DFT results

L12 PtAu3; DFT-PBE; K0 164 GPa
Ca3La3Cd2 (R-3m); DFT-PBEsol; K0 30 GPa
ordered InP0.2As0.8 (R3m); PET-MAD-S 1.6 (machine-learned potential); K0 57 GPa
TaMoN2 (P-3m1); DFT-PBEsol; K0 364 GPa
Ti3Co2NiSi3 (Amm2); DFT-PBE; K0 182 GPa
In5GaN3As3 (P31m); DFT (LDA); K0 83 GPa
CoIr3 (Pm-3m); PET-OMat-S (machine-learned potential); K0 271 GPa
Ca2Cd6SiGe (P4mm); PET-MAD-S 1.6 (machine-learned potential); K0 51 GPa
YSc2AlO6 (R3); r2SCAN+rVV10; K0 191 GPa
ordered Ta0.5Nb0.5N (P-6); PET-OMat-S (machine-learned potential); K0 294 GPa
Bi2AlRuO6 (R-3); SevenNet-l3i5 (machine-learned potential); K0 117 GPa
InGaAlAs3 (Imm2); PET-OMAD-S (machine-learned potential); K0 61 GPa
β-AlGaO3; DFT-PBE; K0 169 GPa
Ca2Ni6P5 (I4/mmm); PET-OMat-S (machine-learned potential); K0 127 GPa
zinc-blende AlP (F-43m); DFT (LDA); K0 90 GPa [lab value: bulk modulus = 95 GPa]
Te3Se5 (Pm-3m); PBE+D3; K0 66 GPa